Simulation summary

Compound  Symmetry  System  Functional  Remark  Result
Sc2PTe2  R-3m  nanosheet, 2 layers  HSE06+D3(BJ)  -  electronic DOS in a window of about ±0.2 eV centered on the Fermi energy 0.372 states/eV per atom
(110)-oriented YScRuAg surface  P4mm  11.7 Å film  HSE12s+SOC  doubtful: it includes the strain energy of another functional's geometry  specific surface energy 1.44 J/m2
(10-10)-oriented RhNi2Te6 surface  P-31m  5.8 Å film  r2SCAN+rVV10  -  electronic DOS in a window of about ±0.2 eV centered on the Fermi energy 0.840 states/eV per atom
(100)-oriented LaAuO3 surface  P2_1/m  3.8 Å film  HSE  -  specific surface energy 0.54 J/m2
PtAg  Pmmn  (010) surface, 4.7 Å film  PET-OMAD-S (machine-learned potential)  -  specific surface energy 1.31 J/m2
MgHg2Zn2Te5  I-4m2  -  PBEsol+D3  -  average electron effective mass 0.05 m_0
(110)-oriented VWMoRu surface  F-43m  6.5 Å film  r²SCAN  -  work function 4.75 eV
Ti2Al  I4/mmm  V_{Al} (q = 0) center, 27-atom cell  GGA-PBEsol  -  electronic DOS in a window of about ±0.4 eV centered on the Fermi energy 0.918 states/eV per atom
Sr2ZnPBi  Cmc2_1  -  r²SCAN  -  lattice constant a 4.438 Å; lattice parameter b 16.46 Å; lattice parameter c 7.998 Å
FrMnBr3  P6_3/mmc  -  r²SCAN  not the ground state  lattice constant a 7.778 Å; lattice parameter c 6.542 Å
(010)-oriented Fr2Na3Br5 surface  C2/m  9.3 Å film  r²SCAN  -  electron affinity (EA) 1.73 eV
In3BiSb2S6  Cm  -  vdW-DF2  -  cell volume per atom 30.1 A^3/atom